Simulation summary

rhombohedral LAO, temperature: 300, grain: 20 by HSE -> lattice thermal conductivity along c at 300 K by the Boltzmann equation in HSE06 10.56 W/(m K) [lab value: thermal conductivity 0.32 W/(cm K), or 32 W/(m K) (single crystal, substrate at superconducting YBCO bolometer operating temperature)]
WBSe2S (#156) by HSE06+D3 -> calculated least direct gap 1.43 eV, calculated band gap with spin-orbit coupling 1.02 eV, density 7.60 g/cm³, energy above competing phases 36 meV/atom
Cs2CdGeI6 (#225) by r²SCAN, harmonic -> lowest optical phonon at Γ (negative if imaginary) by r2SCAN -14 cm⁻¹, highest phonon at Γ without the LO shift by r2SCAN 126 cm⁻¹, lowest phonon among the waves that double the cell (negative if imaginary) by r2SCAN -46 cm⁻¹, most imaginary phonon (negative, or 0 if there is none) by r2SCAN -46 cm⁻¹, top of the phonon spectrum by r2SCAN 139 cm⁻¹
tungsten disulphide (#194) by r²SCAN with independent particles and HSE06's gap, where absorption reaches 1 per μm (remark: by direct transitions alone, 1.11 eV above the indirect gap) -> photon energy at which absorption reaches 1 per μm 2.40 eV
PbTi3O7 (#8) by HSE -> formation energy -2.76 eV per atom
BaLa4Si3O13 (#173) by r²SCAN, quasi-harmonic to first order -> mean linear thermal expansion at 300 K by r2SCAN 8.0 10⁻⁶/K, mean linear thermal expansion from 300 to 1000 K by r2SCAN 9.0 10⁻⁶/K, mean Grüneisen parameter at 300 K by r2SCAN 1.35, thermal pressure coefficient at 300 K by r2SCAN 2.85 MPa/K
Zr3Sn (Pm-3m) by r²SCAN with the coupling to phonons -> Sommerfeld coefficient γ in r2SCAN 17.92 mJ/(mol K²)
RhBi2 (P-1) by r²SCAN -> phonon-limited resistivity at 300 K along the best direction 46.68 μΩ cm
MnBeB3 (#11) by r²SCAN -> energy above competing phases 122 meV/atom, states at Fermi level 0.11 per eV per atom
PbSb2B6N6Te (#143) by rev-vdW-DF2 -> formation energy -1.01 eV per atom
CsBa5Ta4Nb2O18 (Pmmm) by GGA-PBEsol -> net magnetic moment 0.00 μB per atom
LiAlSi2N4 (Pc), wavelength: 193, thickness: 2000, diameter: 80, bias: 5, gap: HSE06, bands: semilocal by HSE06, without spin-orbit coupling -> calculated band gap in the photodiode 5.99 eV